Calculated properties

According to r2SCAN with half a core hole, an O atom (neighbours Zn at 2.06 Å (which has 5 O), In at 2.15 Å (5 O), In at 2.24 Å (6 O), In at 2.40 Å (5 O); 3.84 Å from the defect) at an O vacancy (charge 0; the missing O was bonded to 4 In; nearest metals In at 1.8 Å, In at 2.0 Å, In at 2.8 Å, In at 2.8 Å and In at 3.7 Å) in amorphous InZnO_x (In/Zn = 5/1) (remark: such values missed their lab check; a learned potential made the glass; the structure isn't a minimum in HSE06; it may ionize in a larger cell; includes a lasting rearrangement of the glass) has an O K-edge NEXAFS onset shift referenced to the same atom without the defect of -0.12 eV and a defect-induced shift of the same atom's O K-edge absorption centroid of 0.32 eV.
According to r2SCAN with a full core hole, an O atom (of a hydroxyl; neighbours Ga at 1.98 Å (which has 5 O), Zn at 1.98 Å (4 O), Zn at 2.00 Å (4 O); H at 1.019 Å; 1.02 Å from the defect) at interstitial H (charge +1; as a hydroxyl; nearest metals Zn at 2.3 Å, Ga at 2.3 Å, Zn at 2.4 Å, Ga at 2.6 Å and Ga at 2.6 Å) in amorphous Ga-Zn oxide (Ga:Zn = 1:1) (remark: such values missed their lab check; a learned potential made the glass) has an O K-edge NEXAFS onset shift referenced to the same atom without the defect of 1.66 eV and a defect-induced shift of the same atom's O K-edge absorption centroid of 1.14 eV.
According to LAK with a full core hole on r2SCAN geometries, an O atom (of a hydroxyl; neighbours Ga at 2.00 Å (which has 5 O), In at 2.13 Å (5 O), In at 2.47 Å (5 O); H at 1.000 Å; 1.0 Å from the defect) at interstitial H (charge +1; as a hydroxyl; nearest metals Zn at 2.5 Å, Ga at 2.5 Å, Zn at 2.5 Å, In at 2.7 Å and In at 2.7 Å) in amorphous In-Ga-Zn-O (In:Ga:Zn = 2:1:2) (remark: such values missed their lab check; a learned potential made the glass; includes a lasting rearrangement of the glass) has an O K-edge NEXAFS onset shift referenced to the same atom without the defect of 1.68 eV and a defect-induced shift of the same atom's O K-edge absorption centroid of 1.19 eV.
According to LAK with a full core hole on r2SCAN geometries, an O atom (neighbours Ga at 1.86 Å (which has 4 O), Ga at 1.87 Å (3 O), In at 2.27 Å (6 O); 2.2 Å from the defect) at an O vacancy (charge 0; the missing O was bonded to 1 In and 2 Ga; nearest metals Ga at 1.2 Å, In at 2.2 Å, Ga at 2.6 Å, Ga at 2.8 Å and Ga at 3.5 Å) in amorphous In-Ga oxide (In:Ga = 1:2) (remark: such values missed their lab check; a learned potential made the glass) has an O K-edge NEXAFS onset shift referenced to the same atom without the defect of -0.13 eV and a defect-induced shift of the same atom's O K-edge absorption centroid of -0.53 eV.
At the r2SCAN with half a core hole level, an O atom (neighbours Ga at 1.88 Å (which has 4 O), Zn at 2.09 Å (4 O), In at 2.21 Å (5 O), Ga at 2.23 Å (5 O); 2.1 Å from the defect) at an O vacancy (charge +2; the missing O was bonded to 1 In and 2 Ga; nearest metals In at 2.0 Å, Ga at 2.3 Å, Ga at 2.5 Å, Ga at 3.5 Å and Ga at 3.7 Å) in amorphous In-Ga-Zn oxide (In:Ga:Zn = 2:3:1) (remark: such values missed their lab check; a learned potential made the glass; includes a lasting rearrangement of the glass) shows an O K-edge NEXAFS onset shift referenced to the same atom without the defect of -0.69 eV and a defect-induced shift of the same atom's O K-edge absorption centroid of -0.68 eV.
According to r2SCAN with a full core hole, an O atom (of a hydroxyl; neighbours Ga at 1.88 Å (which has 4 O), In at 2.24 Å (6 O), Zn at 2.25 Å (5 O); H at 1.001 Å; 1.0 Å from the defect) at interstitial H (charge +1; as a hydroxyl; nearest metals Ga at 2.3 Å, Ga at 2.7 Å, Zn at 2.7 Å, In at 2.8 Å and Zn at 3.0 Å) in non-crystalline InGaZnO4 formed by cooling at 270 kelvin per picosecond (remark: such values missed their lab check; a learned potential made the glass) has an O K-edge NEXAFS onset shift referenced to the same atom without the defect of 2.05 eV and a defect-induced shift of the same atom's O K-edge absorption centroid of 0.96 eV.
At the r2SCAN with half a core hole level, an O atom (neighbours Ga at 1.81 Å (which has 4 O), Zn at 1.90 Å (4 O), Zn at 1.90 Å (4 O); 3.13 Å from the defect) at an O vacancy (charge +2; the missing O was bonded to 2 Ga and 2 Zn; nearest metals Ga at 2.1 Å, Zn at 2.2 Å, Ga at 2.4 Å, Ga at 3.5 Å and Zn at 3.5 Å) in amorphous Ga-Zn oxide (Ga:Zn = 2:1) (remark: such values missed their lab check; a learned potential made the glass; includes a lasting rearrangement of the glass) shows an O K-edge NEXAFS onset shift referenced to the same atom without the defect of -0.47 eV and a defect-induced shift of the same atom's O K-edge absorption centroid of 0.25 eV.
At the r2SCAN with a full core hole level, an O atom (neighbours Ga at 1.85 Å (which has 4 O), Ga at 1.89 Å (4 O), In at 2.13 Å (5 O); 2.38 Å from the defect) at an O vacancy (charge +2; the missing O was bonded to 1 In and 2 Ga; nearest metals Ga at 1.9 Å, In at 2.2 Å, Ga at 2.3 Å, Ga at 3.2 Å and Ga at 3.3 Å) in amorphous In-Ga oxide (In:Ga = 1:5) (remark: such values missed their lab check; a learned potential made the glass) shows an O K-edge NEXAFS onset shift referenced to the same atom without the defect of 0.06 eV and a defect-induced shift of the same atom's O K-edge absorption centroid of -0.44 eV.
At the r2SCAN with a full core hole level, an O atom (neighbours Ga at 1.84 Å (which has 4 O), Zn at 1.93 Å (4 O), In at 2.21 Å (6 O); 3.0 Å from the defect) at an O vacancy (charge +2; the missing O was bonded to 1 Ga and 3 Zn; nearest metals Zn at 2.0 Å, Zn at 2.0 Å, Ga at 2.2 Å, Zn at 2.8 Å and Ga at 3.0 Å) in amorphous In-Ga-Zn-O (In:Ga:Zn = 1:3:6) (remark: such values missed their lab check; a learned potential made the glass; includes a lasting rearrangement of the glass) shows an O K-edge NEXAFS onset shift referenced to the same atom without the defect of -1.17 eV and a defect-induced shift of the same atom's O K-edge absorption centroid of -0.19 eV.
At the r2SCAN with a full core hole level, an O atom (neighbours Ga at 1.87 Å (which has 4 O), Ga at 1.92 Å (4 O), Zn at 2.00 Å (4 O); 1.8 Å from the defect) at an O vacancy (charge +2; the missing O was bonded to 1 In, 1 Ga and 2 Zn; nearest metals Zn at 2.2 Å, Ga at 2.3 Å, Zn at 2.4 Å, In at 2.6 Å and Zn at 3.4 Å) in amorphous In-Ga-Zn-O (In:Ga:Zn = 2:1:3) (remark: such values missed their lab check; a learned potential made the glass) shows an O K-edge NEXAFS onset shift referenced to the same atom without the defect of -0.12 eV and a defect-induced shift of the same atom's O K-edge absorption centroid of -0.44 eV.
According to r2SCAN with a full core hole, an O atom (of a hydroxyl; neighbours Zn at 2.03 Å (which has 5 O), Zn at 2.06 Å (4 O), In at 2.33 Å (6 O); H at 0.997 Å; 1.0 Å from the defect) at interstitial H (charge +1; as a hydroxyl; nearest metals Zn at 2.4 Å, In at 2.5 Å, Zn at 2.5 Å, In at 2.6 Å and Zn at 2.7 Å) in amorphous In-Ga-Zn oxide (In:Ga:Zn = 1:1:4) (remark: such values missed their lab check; a learned potential made the glass; includes a lasting rearrangement of the glass) has an O K-edge NEXAFS onset shift referenced to the same atom without the defect of 1.84 eV and a defect-induced shift of the same atom's O K-edge absorption centroid of 0.75 eV.
At the r2SCAN with half a core hole level, an O atom (neighbours Zn at 1.97 Å (which has 4 O), In at 2.07 Å (5 O), Zn at 2.10 Å (5 O), Zn at 2.41 Å (4 O); 2.37 Å from the defect) at an O vacancy (charge +2; the missing O was bonded to 2 In and 2 Zn; nearest metals Zn at 2.3 Å, Zn at 2.3 Å, In at 2.7 Å, In at 3.0 Å and Zn at 3.0 Å) in amorphous InZnO_x (In/Zn = 1/2) (remark: such values missed their lab check; a learned potential made the glass) shows an O K-edge NEXAFS onset shift referenced to the same atom without the defect of -0.39 eV and a defect-induced shift of the same atom's O K-edge absorption centroid of -0.29 eV.
At the LAK with a full core hole on r2SCAN geometries level, an O atom (neighbours Zn at 1.92 Å (which has 4 O), In at 2.06 Å (5 O), In at 2.18 Å (5 O), In at 2.59 Å (4 O); 3.6 Å from the defect) at an O vacancy (charge 0; the missing O was bonded to 2 In, 1 Ga and 1 Zn; nearest metals In at 1.7 Å, In at 1.9 Å, Zn at 2.6 Å, Ga at 3.2 Å and Ga at 3.3 Å) in amorphous In-Ga-Zn-O (In:Ga:Zn = 5:1:3) (remark: such values missed their lab check; a learned potential made the glass) shows an O K-edge NEXAFS onset shift referenced to the same atom without the defect of -0.72 eV and a defect-induced shift of the same atom's O K-edge absorption centroid of 0.17 eV.
At the r2SCAN with half a core hole level, an O atom (of a hydroxyl; neighbours Zn at 2.07 Å (which has 4 O), In at 2.12 Å (5 O); H at 0.974 Å; 0.97 Å from the defect) at interstitial H (charge +1; as a hydroxyl; nearest metals Zn at 2.4 Å, Zn at 2.5 Å, In at 2.6 Å, Ga at 2.6 Å and In at 2.7 Å) in amorphous In-Ga-Zn-O (In:Ga:Zn = 1:3:2) (remark: such values missed their lab check; a learned potential made the glass) shows an O K-edge NEXAFS onset shift referenced to the same atom without the defect of 1.46 eV and a defect-induced shift of the same atom's O K-edge absorption centroid of 0.70 eV.
At the r2SCAN with a full core hole level, an O atom (neighbours In at 2.14 Å (which has 5 O), In at 2.17 Å (6 O), In at 2.19 Å (5 O), In at 2.25 Å (5 O); 2.91 Å from the defect) at an O vacancy (charge +2; the missing O was bonded to 2 In and 2 Zn; nearest metals Zn at 2.0 Å, In at 2.2 Å, Zn at 2.3 Å, In at 2.4 Å and In at 3.6 Å) in amorphous InZnO_x (In/Zn = 2/1) (remark: such values missed their lab check; a learned potential made the glass; includes a lasting rearrangement of the glass) shows an O K-edge NEXAFS onset shift referenced to the same atom without the defect of 0.05 eV and a defect-induced shift of the same atom's O K-edge absorption centroid of -0.11 eV.
According to LAK with a full core hole on r2SCAN geometries, an O atom (of a hydroxyl; neighbours In at 2.15 Å (which has 6 O), In at 2.19 Å (5 O), Zn at 2.42 Å (5 O); H at 0.985 Å; 0.98 Å from the defect) at interstitial H (charge +1; as a hydroxyl; nearest metals In at 2.4 Å, In at 2.6 Å, Ga at 2.6 Å, Ga at 2.6 Å and Zn at 2.7 Å) in amorphous In-Ga-Zn-O (In:Ga:Zn = 3:2:1) (remark: such values missed their lab check; a learned potential made the glass) has an O K-edge NEXAFS onset shift referenced to the same atom without the defect of 1.66 eV and a defect-induced shift of the same atom's O K-edge absorption centroid of 0.59 eV.